Formula  Space group  Case  Functional  Remark  Result
additional rhodium atom in the amorphous Zr41Si11N48 matrix  -  relaxation started from the biggest holes in the network, averaged over sites  RPBE on r²SCAN geometries  not checked against measurements; a learned potential made the glass  solution energy referenced to bulk Rh -0.04 eV
RuAl  Pm-3m  Fe on Al's site  PBEsol on r²SCAN geometries  not checked against measurements  heat of solution of iron (references: bulk Fe and bulk Al) 1.37 eV
interstitial Cs in fluorinated silica glass (SiOF) containing 7% F  -  +1 charge state, Fermi level at the middle of the gap, averaged over supercells using the most stable site in each  r²SCAN  not checked against measurements; the glass is a bond-switching model  solution energy referenced to bulk Cs -2.86 eV; formation energy with μ_Cs set to the energy of an isolated Cs atom -3.53 eV
compacted SiO2 glass  -  one NH3 molecule, at the minimum-energy site of one simulation cell, centre 2.89 Å from the closest atom of the guest-free glass, closest contact H···O = 2.24 Å  rev-vdW-DF2 on r²SCAN+rVV10 geometries  not checked against measurements; the glass is a bond-switching model  energy of solution from the gas phase (negative if energetically favourable) -0.50 eV
a-SiCN:H with 39 at.% H (modeled as Si36N22C28H54)  -  one Ar atom, at the minimum-energy site of one simulation cell, centre 2.23 Å from the closest atom of the guest-free glass, closest contact Ar···H = 2.72 Å  r²SCAN on r²SCAN+rVV10 geometries  not checked against measurements; the glass is a bond-switching model  energy of solution from the gas phase (negative if energetically favourable) 0.05 eV
copper  No. 225  substitutional sodium  PBEsol on r²SCAN geometries  not checked against measurements  solution energy of Na relative to bulk Na 1.70 eV
nickel monosilicide  No. 62  interstitial ruthenium atom  RPBE on r²SCAN geometries  not checked against measurements; it pushes an atom of Ni off its site  solution energy of Ru relative to bulk Ru 0.48 eV
titanium trialuminide  No. 139  bound Cl–vacancy pair, with the vacancy on the Al site,, symmetry-distinct Al site of lowest energy, 4 Cl–Ti and 8 Cl–Al contacts, vacancy creation included, Cl2 gas and elemental Al as reservoirs  r²SCAN+rVV10 on rescaled r²SCAN geometries  not checked against measurements  solution energy E_sol excluding zero-point energy 1.12 eV; ZPE-corrected solution energy (ZPE from r2SCAN) 1.14 eV
tungsten disilicide  No. 139  substitutional titanium impurity at the tungsten site  PBEsol on r²SCAN geometries  not checked against measurements; may not be converged with the cell's size  heat of solution of titanium (references: bulk Ti and bulk W) -0.42 eV
NiAl  Pm-3m  Zn on Al's site  optB86b-vdW on r²SCAN geometries  not checked against measurements  heat of solution of zinc (references: bulk Zn and bulk Al) 0.79 eV
hafnium nitride  No. 225  substitutional tungsten impurity at the hafnium site, chemical potentials bounded by the elemental phases or spontaneous vacancy formation, competing compounds not considered  optB86b-vdW on r²SCAN geometries  not checked against measurements  W impurity formation energy in the Hf-rich limit, referenced to bulk W 3.23 eV; W impurity formation energy in the N-rich limit, referenced to bulk W 1.57 eV
trinickel silicide  No. 221  interstitial boron atom, ground-state site, B–Ni coordination number 6, boron uptake from B2H6 with H2 evolution  RPBE on rescaled r²SCAN geometries  not checked against measurements  solution energy E_sol excluding zero-point energy 0.91 eV; ZPE-corrected solution energy (ZPE from r2SCAN) 0.62 eV
molybdenum  No. 229  interstitial boron atom, energetically preferred site, surrounded by 6 Mo, B chemical potential set by rhombohedral α-B  RPBE on rescaled r²SCAN geometries  the same calculation in r2SCAN missed its lab check on heats of solution  solution energy E_sol excluding zero-point energy 1.53 eV
fluorinated silicate glass (SiOF) containing 7 at.% F (Si36F8O68 cell)  -  one Kr atom, at the minimum-energy site of one simulation cell, centre 3.19 Å from the closest atom of the guest-free glass, closest contact Kr···O = 3.27 Å  r²SCAN on r²SCAN+rVV10 geometries  not checked against measurements; the glass is a bond-switching model  energy of solution from the gas phase (negative if energetically favourable) -0.04 eV
hydrogenated amorphous silicon nitride (a-SiN:H, 20 at.% H, Si44N62H26 supercell)  -  one H2O molecule, at the minimum-energy site of one simulation cell, centre 2.05 Å from the closest atom of the guest-free glass, closest contact H···N = 1.86 Å  rev-vdW-DF2 on r²SCAN+rVV10 geometries  not checked against measurements; the glass is a bond-switching model; for the intact gas, which may also react with the glass  energy of solution from the gas phase (negative if energetically favourable) -0.73 eV
titanium  No. 194  interstitial carbon atom, energetically preferred site, surrounded by 6 Ti, C chemical potential set by diamond  r²SCAN+rVV10 on rescaled r²SCAN geometries  the same calculation in r2SCAN missed its lab check on heats of solution  solution energy E_sol excluding zero-point energy -1.94 eV
an extra Mo atom in amorphous AlN  -  charge 0, mean over cells' lowest sites  HSE06 on r²SCAN geometries  not checked against measurements; a learned potential made the glass  formation energy with μ_Mo set to the energy of an isolated Mo atom -2.01 eV
additional silver atom in the amorphous Ti35Al15N50 matrix  -  relaxation started from the biggest holes in the network, averaged over sites  RPBE on r²SCAN geometries  not checked against measurements; a learned potential made the glass  solution energy referenced to bulk Ag 1.88 eV
amorphous Si4O5N2  -  one Ar atom, at one cell's lowest site, centred 2.66 Å from the nearest atom of the undisturbed glass, closest contact Ar to O 2.81 Å  r²SCAN on r²SCAN+rVV10 geometries  not checked against measurements; a learned potential made the glass  energy of solution from the gas phase (negative if energetically favourable) 0.23 eV
TiN  Fm-3m  F trapped at a vacancy of N, F next to 6 Ti and 12 N, including the vacancy's formation, F taken from HF with release of H2, removed N referred to the pure element  PBEsol on rescaled r²SCAN geometries  not checked against measurements  solution energy E_sol excluding zero-point energy 2.67 eV; ZPE-corrected solution energy (ZPE from r2SCAN) 2.60 eV
an extra Cu atom in organosilicate glass (SiCOH) with CH2 as a quarter of its bridges  -  charge -1, Fermi level at mid-gap, mean over cells' lowest sites  DD-PBE0 on r²SCAN geometries  not checked against measurements; the glass is a bond-switching model  formation energy with μ_Cu set to the energy of an isolated Cu atom 0.70 eV
TaC  Fm-3m  Ge on Ta's site, rich limits set by the pure elements or spontaneous vacancies, ignoring other compounds  RPBE on r²SCAN geometries  not checked against measurements  Ge impurity formation energy in the Ta-rich limit, referenced to bulk Ge 3.60 eV; Ge impurity formation energy in the C-rich limit, referenced to bulk Ge 3.18 eV
purple plague  No. 225  bound Cl–vacancy pair, with the vacancy on the Au site,, Au vacancy creation plus Cl insertion beside 8 Al, chemical potentials set by Cl2 gas and pure gold  PBEsol on rescaled r²SCAN geometries  not checked against measurements  solution energy E_sol excluding zero-point energy 2.50 eV
nickel  No. 225  interstitial carbon atom, ferromagnetic, lowest-energy site, C coordinated by 6 Ni, C referenced to diamond  r²SCAN on rescaled RPBE geometries  the same calculation in RPBE missed its lab check on heats of solution; this functional tends to overestimate metals' moments  solution energy E_sol excluding zero-point energy 1.09 eV
interstitial Ba in fluorinated silica glass (SiOF) containing 7% F  -  +2 charge state, Fermi level at the middle of the gap, averaged over supercells using the most stable site in each  r²SCAN+rVV10 on r²SCAN geometries  not checked against measurements; the glass is a bond-switching model  solution energy referenced to bulk Ba -3.15 eV; formation energy with μ_Ba set to the energy of an isolated Ba atom -5.35 eV
additional sodium atom in the amorphous ZrO2 matrix  -  +1 charge state, Fermi level at the middle of the gap, averaged over supercells using the most stable site in each  r²SCAN  not checked against measurements; a learned potential made the glass  solution energy referenced to bulk Na -2.32 eV; formation energy with μ_Na set to the energy of an isolated Na atom -3.40 eV
amorphous GeS2  -  one H2 molecule, at one cell's lowest site, centred 3.26 Å from the nearest atom of the undisturbed glass, closest contact H to S 3.18 Å  PBE0-D3(BJ) on r²SCAN+rVV10 geometries  not checked against measurements; a learned potential made the glass  energy of solution from the gas phase (negative if energetically favourable) -0.14 eV
extra Ga atom in organosilicate glass (SiCOH) whose bridges are one-quarter CH2  -  +2 charge state, Fermi level at the middle of the gap, averaged over supercells using the most stable site in each  HSE06 on r²SCAN geometries  not checked against measurements; the glass is a bond-switching model  formation energy with μ_Ga set to the energy of an isolated Ga atom 2.27 eV
copper dialuminide  No. 140  interstitial chlorine atom, ground-state site, Cl–Al coordination number 4, chlorine uptake from HCl with H2 evolution  PBEsol on rescaled r²SCAN geometries  not checked against measurements  solution energy E_sol excluding zero-point energy 2.10 eV; ZPE-corrected solution energy (ZPE from r2SCAN) 2.10 eV
an extra Ir atom in fluorosilicate glass (SiOF) with 7% F  -  charge +1, Fermi level at mid-gap, mean over cells' lowest sites  HSE06 on r²SCAN geometries  not checked against measurements; the glass is a bond-switching model  formation energy with μ_Ir set to the energy of an isolated Ir atom -1.06 eV
phosphosilicate glass (PSG) with P:Si = 1:8 (Si32P4O74 model)  -  one Kr atom, at the minimum-energy site of one simulation cell, centre 3.08 Å from the closest atom of the guest-free glass, closest contact Kr···O = 3.18 Å  r²SCAN on r²SCAN+rVV10 geometries  not checked against measurements; the glass is a bond-switching model  energy of solution from the gas phase (negative if energetically favourable) 0.01 eV
a-C:H with 36 at.% H (modeled as C96H54)  -  one Xe atom, at the minimum-energy site of one simulation cell, centre 2.62 Å from the closest atom of the guest-free glass, closest contact Xe···H = 2.72 Å  r²SCAN+rVV10  not checked against measurements; the glass is a bond-switching model  energy of solution from the gas phase (negative if energetically favourable) -0.22 eV; ZPE correction to the solution energy 0.01 eV